DFT results

With HISS, we obtain for oxygen interstitial (O_i) in low-density amorphous InGaZnO4, density 4.75 g/cc (at a site where it rests at charge 0 as a peroxide ion, with O bonded to Ga at 1.84 Å, and O bonded to Zn at 1.90 Å, In at 2.18 Å, Fermi level at the conduction band minimum, against ½O2) (remark: a learned potential made the glass; not checked against measurements, and a related check on crystals missed; one site in one model) a formation energy (charge 0) of 0.55 eV and a formation energy (charge -2) of -1.82 eV. Calculations on AlH3Cl adsorbed on the Al-terminated (110) surface of γ-TiAl with optB88-vdW//rev-vdW-DF2 (remark: the same calculation in rev-vdW-DF2 missed its lab check; a bond is so stretched that an adsorbate may be little more than its pieces) yield a formation energy (against Al(s), HCl(g) and H2(g)) of -2.73 eV. With rev-vdW-DF2, we obtain for SiHCl adsorbed on Cu(111) (remark: this method missed its lab check) a formation energy (against SiH4(g), HCl(g) and H2(g)) of -1.10 eV. With optB88-vdW//rev-vdW-DF2, we obtain for CCC(CH3)CO/Ru(10-15) (remark: the same calculation in rev-vdW-DF2 missed its lab check) a formation energy (against CH4(g), H2O(g) and H2(g)) of 4.41 eV. Calculations on O interstitial in amorphous In-Ga-Zn-O (In:Ga:Zn = 4:2:3) (peroxide configuration when the defect charge is 0, one O coordinated to In at 2.11 and 2.29 Å, the other to In at 2.17 and 2.21 Å, Fermi energy at the conduction band edge, relative to ½O2) with HSE (remark: a learned potential made the glass; not checked against measurements, and a related check on crystals missed; a single hole may be bound too weakly; one site in one model) yield a formation energy (charge -1) of 0.72 eV. With rev-vdW-DF2, we obtain for SiH2SiH2 on the silicon-terminated (021) surface of C49-phase TiSi2 (lattice parameters a < c < b) (remark: this method missed its lab check) a formation energy (against SiH4(g) and H2(g)) of -1.65 eV. Calculations on amorphous indium gallium oxide (2:1 In:Ga) with one O replaced by F (E_F at CBM, vs. ½F2 and ½O2, original O-site coordination: 1 Ga (1.90 Å) + 2 In (2.03, 2.18 Å)) with DD-PBE0 (remark: a learned potential made the glass; not checked against measurements; one site in one model; includes a lasting rearrangement of the glass) yield a formation energy (charge -1) of 0.09 eV. With RPBE//rev-vdW-DF2, we obtain for CHCN* on Hf/N-terminated HfN(100) (remark: the same calculation in rev-vdW-DF2 missed its lab check; the program warned about an electronic state) a formation energy (against CH4(g), NH3(g) and H2(g)) of 2.80 eV. With HISS, we obtain for O vacancy in amorphous In–Ga–O with a cation ratio In:Ga of 1:2 (mean over sites, Fermi level at the conduction band minimum, against ½O2) (remark: a learned potential made the glass; not checked against measurements; some of its traps are shallow in r2SCAN, and may ionise in a larger cell) a formation energy (charge 0) of 4.00 eV. Calculations on atomic H adsorbed on Al/Sc-terminated Al3Sc(111) precovered with 10.3 H per nm² (1.16 nm² cell) with r2SCAN+rVV10//rev-vdW-DF2 (remark: the same calculation in rev-vdW-DF2 missed its lab check on clean surfaces) yield a formation energy (against H2(g)) of -0.10 eV and a change in adsorption energy from the clean surface (positive if weaker) of 0.41 eV. Calculations on Mo(PF3)2 adsorbed on Si-terminated t-MoSi2(112) with RPBE//rev-vdW-DF2 (remark: the same calculation in rev-vdW-DF2 missed its lab check) yield a formation energy (against Mo(s), HF(g), PH3(g) and H2(g)) of -3.73 eV. Calculations on amorphous indium zinc oxide (1:5 In:Zn) with one O replaced by N (E_F at CBM, vs. ½N2 and ½O2, original O-site coordination: 1 Zn (1.94 Å) + 2 In (2.09, 2.25 Å)) with HSE (remark: a learned potential made the glass; not checked against measurements, and a related check on crystals missed; a single hole may be bound too weakly; one site in one model; may include the glass's own relaxation) yield a formation energy (charge 0) of 4.63 eV. Calculations on Ru(chd)(CO)2 adsorbed on Al-terminated RuAl(100) (chd: 1,3-cyclohexadiene) with r2SCAN+rVV10//rev-vdW-DF2 (remark: the same calculation in rev-vdW-DF2 missed its lab check) yield a formation energy (against Ru(s), CH4(g), H2O(g) and H2(g)) of 8.86 eV. Calculations on surface-bound MoI2 on (001)-oriented, Mo/N-terminated beta-phase Mo2N with RPBE//rev-vdW-DF2 (remark: the same calculation in rev-vdW-DF2 missed its lab check; the program warned about an electronic state) yield a formation energy (against Mo(s), HI(g) and H2(g)) of -1.95 eV. Calculations on CH3O* on Al/Ni-terminated NiAl(110) with r2SCAN+rVV10//rev-vdW-DF2 (remark: the same calculation in rev-vdW-DF2 missed its lab check) yield a formation energy (against CH4(g), H2O(g) and H2(g)) of 0.23 eV. Calculations on amorphous indium zinc oxide (5:1 In:Zn) with one O replaced by F (E_F at CBM, vs. ½F2 and ½O2, original O-site coordination: 1 Zn (1.93 Å) + 2 In (2.10, 2.14 Å)) with r²SCAN (remark: a learned potential made the glass; not checked against measurements; one site in one model; the ion has left its site, so it's more like an interstitial near a neutral vacancy; in a larger cell the conduction band may take its electrons; includes a lasting rearrangement of the glass) yield a formation energy (charge -1) of 0.63 eV. With optB88-vdW//rev-vdW-DF2, we obtain for C2H5 on the Al-terminated (110) surface of Al3Ta (remark: the same calculation in rev-vdW-DF2 missed its lab check) a formation energy (against CH4(g) and H2(g)) of 0.93 eV. With RPBE//rev-vdW-DF2, we obtain for CCHCHCHC/Ir(111) (remark: the same calculation in rev-vdW-DF2 missed its lab check) a formation energy (against CH4(g) and H2(g)) of 6.04 eV. Calculations on Ni(CH3N(CH3)CH2C(CH3)O) adsorbate on NiSi2(111) with Si termination with rev-vdW-DF2 (remark: this method missed its lab check) yield a formation energy (against Ni(s), CH4(g), H2O(g), NH3(g) and H2(g)) of 3.12 eV. With HSE, we obtain for O interstitial in an amorphous In-Zn mixed oxide (In:Zn = 2:1 by moles of metal) (at a site where it rests at charge 0 as a peroxide ion, with O bonded to In at 2.26 Å, In at 2.31 Å, In at 2.34 Å, and O bonded to In at 2.22 Å, In at 2.33 Å, Zn at 2.47 Å, Fermi level at the conduction band minimum, against ½O2) (remark: a learned potential made the glass; not checked against measurements, and a related check on crystals missed; a single hole may be bound too weakly; one site in one model) a formation energy (charge -1) of 0.33 eV. Calculations on CH3O adsorbed on Si-terminated tetragonal WSi2(112) with r2SCAN+rVV10//rev-vdW-DF2 (remark: the same calculation in rev-vdW-DF2 missed its lab check) yield a formation energy (against CH4(g), H2O(g) and H2(g)) of -0.41 eV. With rev-vdW-DF2, we obtain for Al(C2H5)Cp adsorbed on Al-terminated θ-CuAl2(001) (remark: this method missed its lab check; a bond is so stretched that an adsorbate may be little more than its pieces) a formation energy (against Al(s), CH4(g) and H2(g)) of 6.32 eV. Calculations on N(CH3)2 adsorbed on W(110) with optB88-vdW//rev-vdW-DF2 (remark: the same calculation in rev-vdW-DF2 missed its lab check) yield a formation energy (against CH4(g), NH3(g) and H2(g)) of 0.46 eV. Calculations on interstitial H near the interface of amorphous HfO2 on amorphous SiO2 (0.4 Å into the amorphous SiO2 from interface 2, bonded to 1 O at charge +1, bonded to 1 Si at charge -1, Fermi level at the VBM of amorphous HfO2, against H2 molecules) with HISS (remark: one site in one model; not converged with the cell's size; its depth differs with its charge; not checked against measurements) yield a formation energy (charge -1) of 4.65 eV.